Simulation summary

Tm2Rh3Cu [R-3m] by DFT-r2SCAN -> volume per atom 16.7 Å^3/atom